{"formula": "gas-phase reaction ReF6 → ReF5 + F", "xc": "PBE0-D3(BJ)", "remark": "spin-orbit coupling is treated only roughly", "Re-F bond distance to the departing ligand in the reactant complex [Å]": 1.828, "total Wiberg-Mayer bond order to the leaving ligand": 0.79, "reciprocal of the compliance constant of the bond that breaks [N/m]": 263, "total Bader charge of the departing ligand in the reactant complex [e]": -0.56, "unrelaxed electronic dissociation energy [kJ mol⁻¹]": 427}
{"formula": "polar Pca2₁ phase of HfO2 with 3.12 cat.% Ba and compensating vacancies on 1.56% of O sites", "case": "epitaxial constraint: polar phase (001), biaxial strain 0%, orientation of lowest energy for this phase, 1 SQS, Hf31BaO63", "xc": "r2SCAN", "remark": "not checked against measurements", "short lattice constant of the pseudocubic cell [Å]": 5.033, "intermediate pseudocubic lattice parameter [Å]": 5.087, "longest pseudocubic lattice parameter [Å]": 5.269}
{"formula": "amorphous Ga2O3", "case": "Ga atom (bonded to 4 O; 3.64 Å from the defect) at interstitial H (charge -1; as a hydroxyl; nearest metals Ga at 2.6 Å, Ga at 2.6 Å, Ga at 2.8 Å, Ga at 2.9 Å and Ga at 3.1 Å)", "xc": "r2SCAN", "remark": "such values missed their lab check; a learned potential made the glass; metals trap two of the electrons, and in HSE06 such forms are almost never as stable as charge +1; includes a lasting rearrangement of the glass", "⁷¹Ga quadrupole coupling C_Q (eQV_zz/h) [MHz]": -20.5, "quadrupole asymmetry parameter η": 0.46}
{"formula": "low-density non-crystalline InGaZnO4 (mass density 5.53 g/cm³)", "case": "Zn atom (bonded to 4 O at 1.92 to 2.25 Å), quenched sample no. 6, free of defects", "xc": "r²SCAN with semicore states", "remark": "such values missed their lab check; a learned potential made the glass", "QCC C_Q for Zn-67 [MHz]": 30.2}
{"formula": "B2 ScAu", "case": "cell and coordinates from the r²SCAN meta-GGA", "xc": "r²SCAN + spin-orbit coupling + Boltzmann transport with a constant relaxation time", "remark": "the same calculation in r2SCAN missed its lab check on Hall coefficients for a constant mean free path; the lattice has imaginary phonons at 295 K in one or more functionals", "low-field ordinary Hall constant at 295 K (positive if hole-like) [×10⁻¹⁰ m³/C]": 0.510}
{"formula": "AlN(10-10) with 1 ML of OH on Al and 1 ML of H on N (1 ML = one per top-layer atom of that element)", "case": "Cl atom (no bond to the surface; accepting an H bond from N, accepting 2 H bonds from O) of reacted HCl (split into Cl (with no bond to the surface) and H (on O)), surface coverage 1.08 nm⁻²", "xc": "HSE06 ΔSCF on r²SCAN+rVV10 geometries", "remark": "not checked against measurements; the surface is metastable, as it has a lower form; other products may be lower", "Cl 2p3/2 XPS chemical shift referenced to the Cl atom bonded to H in the free HCl molecule [eV]": -4.82}
{"formula": "the aqueous cleavage of the Si-N bond of Si(NH2)3-NH2 (a cluster model of silicon nitride) by NH2OH (by its O)", "case": "3 further explicit waters, etchant at 1 mol/L, associative path", "xc": "DLPNO-CCSD(T)/CBS//B3LYP-D4 plus ωB97M-V/SMD solvation", "remark": "this method missed its lab check", "ΔG(separated reactants → reactant complex) at 25 °C [kJ mol⁻¹]": 15.9, "G(TS1) − G(separated reactants) for Si–O formation at 25 °C [kJ mol⁻¹]": 68.8, "Gibbs free energy of the intermediate (adduct) relative to the separated reactants at 25 °C [kJ mol⁻¹]": 1.0, "Gibbs energy of the Si–N cleavage transition state (TS2) at 25 °C measured from the reactants at infinite separation [kJ mol⁻¹]": 6.8, "free energy of the product complex with respect to the isolated reactants at 25 °C [kJ mol⁻¹]": -41.4}
{"formula": "C1 N4 Si2", "sg": "#41", "case": "point defect Al_{i}, Al chemical potential of -3.26 eV relative to its elemental reference", "xc": "r²SCAN with HSE06 band edges", "remark": "a lower state may be missing; the host itself is unstable; the chemical potentials are unsure; not checked against measurements", "E_f(q = +1, EF = E_VBM) [eV]": 2.77, "E_f(q = 0, EF = E_VBM) [eV]": 5.31, "E_f(q = -1, EF = E_VBM) [eV]": 8.68, "E_f(q = -2, EF = E_VBM) [eV]": 13.58, "formation energy with the Fermi level at midgap [eV]": 5.31}
{"formula": "a (110) superlattice of perovskite SrTiO3 and BaZrO3", "case": "1 and 1 cation planes in turn, stress-free, space group Fmm2, pseudocubic axes a ≤ b", "xc": "PBEsol on r²SCAN+rVV10 geometries", "remark": "not checked against measurements", "average Born effective charge of O along the a axis [e]": -3.00, "bb component of the Born effective charge tensor averaged over O sites [e]": -3.00, "average c-axis Born charge of oxygen [e]": -2.71}
{"formula": "zinc-blende GeSi", "case": "point defect B_{Si}, ordered host, defect in charge state -1", "xc": "r2SCAN", "B self-force constant (same in all directions) [eV/Å²]": 11.8}
{"formula": "acetylacetone (enol) adsorbed on bare Ta(110)", "case": "coverage 0.81 per nm², intact", "xc": "rev-vdW-DF2", "remark": "the same calculation in r2SCAN+rVV10 missed its lab check", "binding energy to the surface (negative if bound) [eV]": -3.22}
{"formula": "amorphous WO3 with 4.1 OH/nm² (model of the native oxide on W)", "case": "reaction [C4H9S]* + MoO2Cl2 → Cl* + [C4H9S]MoO2Cl at a full inhibitor layer of butanethiol (bound by BuSH + OH* → C4H9S* + H2O; 4.1 per nm²), less one molecule per cell,, 1.46 nm² periodic slab, gas held at 10 Pa", "xc": "transition-state theory on r²SCAN+rVV10", "remark": "not checked against measurements; from a constrained structure, not a true saddle; one patch of a glass that a learned potential made; with estimated vibrations", "Arrhenius activation energy Ea with the adsorbed state as initial state, T = 400 °C [eV]": 1.08, "log10 of the frequency factor for reaction of the adsorbed molecule in s⁻¹ at 400 °C": 13.2, "log10(k/s⁻¹) from the adsorbed state at 400 °C": 5.1, "log10 of the reactive uptake coefficient at 400 °C": -6.6}
{"formula": "oxygen vacancy near the interface of silicon (001) with SiO2", "case": "0.0 Å into the Si from interface 1, total charge 0, reaction: Si-Si + H2O → Si-OH + H-Si", "xc": "r2SCAN", "remark": "one path at one site in one model; may include a change elsewhere in the stack; an end point may not be fully relaxed; not checked against measurements", "energy of the initial state with respect to the neutral site plus free H2O [eV]": -0.09, "relative energy of the transition state (zero: separated neutral site and H2O gas molecule) [eV]": 2.05, "EFS relative to neutral site + H2O(g) [eV]": -0.26}
{"formula": "β-Mo2N(001) surface reaction Mo(NH2)(OH)(ad) + H(ad) → Mo(NH2)(ad) + H2O(ad) (Mo/N termination)", "xc": "r²SCAN+rVV10//rev-vdW-DF2", "remark": "this method puts whole depositions too far uphill; the program warned about an electronic state", "reaction energy with each species adsorbed separately [eV]": 1.72}
{"formula": "polar Pca2₁ phase of Hf0.5Zr0.5O2 with 18.8 cat.% Er and compensating vacancies on 4.69% of O sites", "case": "σ = 0, single SQS configuration, Hf13Zr13Er6O61", "xc": "r²SCAN+rVV10", "remark": "the polar phase is strongly distorted; a more distorted form of the stress-free polar phase is lower", "cell volume normalised by the number of cation sites [Å3]": 34.30, "average anion off-centering along the polar direction, relative to the fluorite sites [Å]": 0.204}
{"formula": "the reaction N2H4* → NH2NH* + H* on Mo(110) precovered with 12.5 NH per nm²", "case": "1.12 nm² cell", "xc": "harmonic transition-state theory on RPBE//rev-vdW-DF2", "remark": "the barrier may be too high, as the path starts above the reactants' lowest state", "log10 of the backward rate constant in site⁻¹ s⁻¹ at 300 °C and unit coverages": -1.2}
{"formula": "intermediate in the aqueous cleavage of the Sn-O bond of Sn(OH)3-OSn(OH)2CH3 (a cluster model of a tin-oxo resist) by HF2⁻", "case": "3 further explicit waters, etchant at 1 mol/L, a path on which the metal first binds the new group; at this point: with the bond whole and a new group other than water on the metal", "xc": "ωB97M-V/SMD//B3LYP-D4", "Sn(central)–O(leaving) Wiberg index": 0.34, "IAO partial charge of the central Sn [e]": 1.98, "IAO charge on the leaving O [e]": -0.85, "Wiberg index of the Sn–F bond just formed": 0.45}
{"formula": "the reactant complex of the gas-phase reaction Hf(N(CH3)2)3Cp + HOSiH2OSiH2OH → Hf(OSiH2OSiH2OH)(N(CH3)2)3 + CpH", "case": "singlet; second reactant: a molecular model of a pair of neighbouring silanols; surface modeled: silica", "xc": "PW6B95-D3(BJ)//ωB97X-D3(BJ)", "remark": "not checked against measurements", "enthalpy relative to the separated reactants at 298 K [kJ mol⁻¹]": -83.2}
{"formula": "coincidence interface of Al(111) with N-terminated TiN(111)", "case": "periodic interface cell with 13:12 surface cells, 16.1° between the lattices, TiN strain -1.7% × -1.7%", "xc": "r2SCAN", "remark": "an idealized interface; the clean interface may be only metastable", "r_min(Al–N) across the interface [Å]": 1.94, "r_min(Al–Ti) across the interface [Å]": 2.93}
{"formula": "C2H6 adsorbed on Si-terminated hexagonal MoSi2(10-11)", "xc": "rev-vdW-DF2", "ΔE_ZPE,ads [eV]": 0.01, "adsorbate net charge from Bader charge analysis [e]": -0.03, "work function change upon adsorption at one adsorbate per 1.07 nm² [eV]": -0.08, "upper end of the adsorbate's harmonic vibrational spectrum [cm^-1]": 3008}
{"formula": "gaseous GeCl3(dmp)⁺", "case": "doublet, cation of: trichloro(3-dimethylaminopropyl)germane", "xc": "ωB97X-D3(BJ)", "C-Ge-N bond angle [deg]": 63, "smallest chlorine–germanium–chlorine angle [deg]": 106, "largest chlorine–germanium–chlorine bond angle [deg]": 110, "Cl-Ge-N bond angle (min.) [deg]": 63, "largest Cl–Ge–N bond angle [deg]": 163}
{"formula": "isolated titanium atom on a free-standing hexagonal BN monolayer with a divacancy", "xc": "rev-vdW-DF2 on r²SCAN+rVV10 geometries", "remark": "the same calculation in r2SCAN+rVV10 missed its lab check", "depth of the deepest binding site below the free-atom energy (positive if bound) [eV]": 8.79, "ETS (through-sheet penetration, free atom = 0) [eV]": -8.15, "energy change from an adatom on the pristine sheet to the most stable site [eV]": -7.88, "transition-state energy of through-layer migration, adatom on the pristine layer as reference [eV]": -7.24}
{"formula": "SiCl4 adsorbed on the clean Nb(110) surface", "case": "non-dissociative adsorption, θ = 0.81 nm⁻²", "xc": "r²SCAN+rVV10", "remark": "this method missed its lab check; at best metastable, as a reacted form is lower in r2SCAN+rVV10", "binding energy to the surface (negative if bound) [eV]": -0.56}
{"formula": "C2H5* dissociation to CH3* + CH2* over the Ru/Si-terminated CsCl-type RuSi(110) slab", "xc": "r²SCAN+rVV10//rev-vdW-DF2", "remark": "the same calculation in rev-vdW-DF2 missed its lab check", "barrier height from the adsorbed reactant to the transition state [eV]": 1.70}
{"formula": "*Al(CH3)3 decomposition to *Al(CH3)2 + *CH3 over the Al-terminated (001) facet of θ-phase CuAl2 with acetylacetonate (acac) preadsorbed at 1.6 nm⁻²", "case": "1.83 nm² cell, acac: acetylacetonate", "xc": "harmonic transition-state theory on r²SCAN+rVV10//rev-vdW-DF2", "remark": "the same calculation in rev-vdW-DF2 missed its lab check on clean surfaces' barriers; the surface itself rearranges; may be too fast, as any rise to the separated fragments isn't counted", "base-10 logarithm of the forward reaction rate constant in s⁻¹ at 200 °C": 8.6, "base-10 logarithm of the forward reaction rate constant in s⁻¹ at 300 °C": 9.2, "base-10 logarithm of the forward reaction rate constant in s⁻¹ at 400 °C": 9.6}
{"formula": "the gas-phase reaction Zn(C2H5)(dmap) → Zn(dmap) + C2H5", "case": "dmap: 1-dimethylamino-2-propoxide", "xc": "ωB97M(2)//PBE0-D3(BJ)", "remark": "not checked against measurements", "reaction enthalpy at 298 K [kJ mol⁻¹]": 291.5}
{"formula": "Ir(111)-(2×2) with 0.25 ML of O in fcc sites", "case": "surface O atom (bonded to H and 2 Ir; donating an H bond to I; 0.5 Å above the adsorbate-free surface's top heavy atom) beside reacted HI (split into I (on Ir) and H (on O)), surface coverage 0.98 nm⁻²", "xc": "r²SCAN+rVV10", "remark": "other products may be lower", "O-H bond distance [Å]": 0.97, "shortest O-Ir bond distance [Å]": 2.13, "longest O–Ir bond length [Å]": 2.17, "length of the hydrogen bond donated to iodine, measured between H and the acceptor [Å]": 2.91}
{"formula": "the aqueous cleavage of the Si-N bond of Si(NH2)2-NH in the ring Si(NH2)2NH(SiH2NH) (a cluster model of silicon nitride) by HF", "case": "3 further explicit waters, etchant at 1 mol/L, associative path", "xc": "ωB97M-V/SMD//B3LYP-D4", "remark": "this method missed its lab check", "free energy of the product complex with respect to the isolated reactants at 25 °C [kJ mol⁻¹]": -146.7}
{"formula": "substitutional F on one Si site 5.3 Å below the Si-terminated ZrSi2(021) surface", "case": "axes c < a < b", "xc": "BEEF-vdW on rescaled rev-vdW-DF2 geometries", "remark": "the same calculation in rev-vdW-DF2 missed its lab check on pure metals", "substitution energy of F for Si (F referenced to gas-phase HF minus ½ H2, Si to solid Si) [eV]": 1.72}
{"formula": "cadmoselite (CdSe)", "case": "point defect Mo_{Cd}, chemical potentials referenced to the elemental phases", "xc": "HSE06", "remark": "a hybrid suits this metal reservoir poorly; not checked against measurements", "formation energy with the Fermi level at midgap [eV]": 2.12, "lowest-formation-energy charge state at midgap [e]": 2, "E_f(q = +2, EF = E_VBM) [eV]": 0.54, "E_f(q = +1, EF = E_VBM) [eV]": 1.40, "E_f(q = 0, EF = E_VBM) [eV]": 2.85}
{"formula": "an isolated pair of neutral He and Ba atoms", "case": "lowest electronic state found, relative to the separate atoms", "xc": "scalar-relativistic PBE0", "remark": "not checked against measurements", "interaction potential at an internuclear distance of 3.75 Å [eV]": 0.054, "interaction potential at an internuclear distance of 4 Å [eV]": 0.032}
{"formula": "zircon (ZrSiO4)", "case": "point defect v_{Zr}, minimum-energy configuration at every charge state", "xc": "DD-r²SCAN", "remark": "a doubtful state; not checked against measurements", "trace of the relaxation volume tensor for q = -4, EF at the VBM [Å3]": 12.9, "relaxation volume of the defect with charge -4, electron chemical potential at the CBM [Å3]": -4.3, "rate of change of the formation energy with equibiaxial tensile strain in (001), charge -4, Fermi level at the top of the valence band [meV/%]": -161, "strain derivative of the defect formation energy under uniaxial tension along [100], charge state -4, Fermi level at the VBM [meV/%]": -77}